Simulation summary

Task: estimate the r²SCAN result for lithium thallium chloride (Li<sub>3</sub>TlCl<sub>6</sub>) [C2/m, no. 12].
Answer: self-trapping energy E<sub>ST</sub> of a hole 1.165 eV and single-particle level of the hole polaron measured from the VBM 2.88 eV

Task: estimate the r²SCAN result for t-zirconium oxide.
Answer: self-trapping energy E<sub>ST</sub> of a hole 0.479 eV and single-particle level of the hole polaron measured from the VBM 1.85 eV

Task: estimate the r2SCAN+rVV10 result for CO2 [R-3c].
Answer: self-trapping energy E<sub>ST</sub> of a hole 0.119 eV and single-particle level of the hole polaron measured from the VBM 0.63 eV

Q: What does r²SCAN give for CdGa<sub>4</sub>Sb<sub>4</sub>S [I-4, no. 82] (remark: no self-trapped carrier was found)?
A: The self-trapping energy E<sub>ST</sub> of a hole is 0.00 eV.

Task: estimate the r²SCAN result for Ga<sub>2</sub>GeSe [I-42d, no. 122] (remark: no self-trapped carrier was found).
Answer: self-trapping energy E<sub>ST</sub> of a hole 0.00 eV

Q: What does r²SCAN give for AgIn<sub>2</sub>SbTe<sub>2</sub> [Cm, no. 8] (remark: no self-trapped carrier was found)?
A: The self-trapping energy E<sub>ST</sub> of a hole is 0.00 eV.

Task: estimate the r²SCAN result for BaSr<sub>2</sub>(PO<sub>4</sub>)<sub>2</sub> [R3m, no. 160].
Answer: self-trapping energy E<sub>ST</sub> of a hole 1.063 eV and single-particle level of the hole polaron measured from the VBM 3.00 eV

Q: What does r²SCAN give for zirconium tin oxide (ZrSnO<sub>4</sub>) [P2/c, no. 13]?
A: The self-trapping energy E<sub>ST</sub> of a hole is 0.729 eV and the single-particle level of the hole polaron measured from the VBM is 1.94 eV.

Task: estimate the r²SCAN result for thallium indium selenide (TlIn<sub>3</sub>Se<sub>4</sub>) [I422, no. 97] (remark: no self-trapped carrier was found).
Answer: self-trapping energy E<sub>ST</sub> of a hole 0.00 eV

Task: estimate the r²SCAN result for barium yttrium copper telluride (BaYCuTe<sub>3</sub>) [Cmcm, no. 63] (remark: no self-trapped carrier was found).
Answer: self-trapping energy E<sub>ST</sub> of a hole 0.00 eV

Q: What does r²SCAN give for K2SnTe3 [Cmce] (remark: no self-trapped carrier was found)?
A: The self-trapping energy E<sub>ST</sub> of a hole is 0.00 eV.

Task: estimate the r²SCAN result for Cd<sub>2</sub>Si<sub>2</sub>Sb<sub>3</sub>P [C2, no. 5] (remark: no self-trapped carrier was found).
Answer: self-trapping energy E<sub>ST</sub> of a hole 0.00 eV

Task: estimate the r²SCAN result for sodium silver oxide (NaAgO) [I4/mmm, no. 139] (remark: no self-trapped carrier was found).
Answer: self-trapping energy E<sub>ST</sub> of a hole 0.00 eV

Task: estimate the r²SCAN result for lithium barium tantalum nitride (Li<sub>3</sub>Ba<sub>2</sub>TaN<sub>4</sub>) [C2/c, no. 15] (remark: no self-trapped carrier was found).
Answer: self-trapping energy E<sub>ST</sub> of a hole 0.00 eV

Task: estimate the r²SCAN result for SrGaAsO [P6<sub>3</sub>mc, no. 186] (remark: no self-trapped carrier was found).
Answer: self-trapping energy E<sub>ST</sub> of a hole 0.00 eV

Q: What does r²SCAN give for LiTaO2 [P63/mmc] (remark: no self-trapped carrier was found)?
A: The self-trapping energy E<sub>ST</sub> of a hole is 0.00 eV.

Q: What does r²SCAN give for zinc telluride (remark: no self-trapped carrier was found)?
A: The self-trapping energy E<sub>ST</sub> of a hole is 0.00 eV.

Task: estimate the r²SCAN result for Mg3SeS2 [Cmc21].
Answer: self-trapping energy E<sub>ST</sub> of a hole 0.50 eV and single-particle level of the hole polaron measured from the VBM 1.78 eV

Q: What does r²SCAN give for DySiO [R-3m, no. 166] (remark: no self-trapped carrier was found)?
A: The self-trapping energy E<sub>ST</sub> of a hole is 0.00 eV.

Q: What does r²SCAN give for gallium aluminum phosphide (Ga<sub>3</sub>AlP<sub>4</sub>) [P-43m, no. 215] (remark: no self-trapped carrier was found)?
A: The self-trapping energy E<sub>ST</sub> of a hole is 0.00 eV.

Task: estimate the r²SCAN result for Cu<sub>2</sub>AlBSe<sub>4</sub> [I-4, no. 82] (remark: no self-trapped carrier was found).
Answer: self-trapping energy E<sub>ST</sub> of a hole 0.00 eV

Q: What does r2SCAN+rVV10 give for AgPS [Pnma] (remark: no self-trapped carrier was found)?
A: The self-trapping energy E<sub>ST</sub> of a hole is 0.00 eV.

Q: What does r²SCAN give for Mg3Ta2O8 [C2/c]?
A: The self-trapping energy E<sub>ST</sub> of a hole is 0.956 eV and the single-particle level of the hole polaron measured from the VBM is 2.51 eV.

Task: estimate the r²SCAN result for YScO3 [Pnma].
Answer: self-trapping energy E<sub>ST</sub> of a hole 0.468 eV and single-particle level of the hole polaron measured from the VBM 1.83 eV

Task: estimate the r2SCAN+rVV10 result for Sr3Ge2O7 [P21/c].
Answer: self-trapping energy E<sub>ST</sub> of a hole 0.80 eV and single-particle level of the hole polaron measured from the VBM 2.05 eV

Q: What does r²SCAN give for copper molybdenum oxide (Cu<sub>2</sub>MoO<sub>4</sub>) [P-1, no. 2] (remark: no self-trapped carrier was found)?
A: The self-trapping energy E<sub>ST</sub> of a hole is 0.00 eV.

Q: What does r²SCAN give for Sr<sub>6</sub>CaZr(BO<sub>3</sub>)<sub>6</sub> [R-3, no. 148]?
A: The self-trapping energy E<sub>ST</sub> of a hole is 1.058 eV and the single-particle level of the hole polaron measured from the VBM is 2.52 eV.

Q: What does r²SCAN give for ZnGeAsP [I2<sub>1</sub>2<sub>1</sub>2<sub>1</sub>, no. 24] (remark: no self-trapped carrier was found)?
A: The self-trapping energy E<sub>ST</sub> of a hole is 0.00 eV.

Q: What does r²SCAN give for sodium lutetium titanium oxide (NaLuTi<sub>2</sub>O<sub>6</sub>) [Pmc2<sub>1</sub>, no. 26]?
A: The self-trapping energy E<sub>ST</sub> of a hole is 0.63 eV and the single-particle level of the hole polaron measured from the VBM is 1.75 eV.

Q: What does r²SCAN give for InSe [Pnnm] (remark: no self-trapped carrier was found)?
A: The self-trapping energy E<sub>ST</sub> of a hole is 0.00 eV.

Q: What does r²SCAN give for Sr5Ca3Si4 [Pm] (remark: no self-trapped carrier was found)?
A: The self-trapping energy E<sub>ST</sub> of a hole is 0.00 eV.

Task: estimate the r²SCAN result for magnesium zinc sulfide (MgZnS<sub>2</sub>) [Pna2<sub>1</sub>, no. 33] (remark: no self-trapped carrier was found).
Answer: self-trapping energy E<sub>ST</sub> of a hole 0.00 eV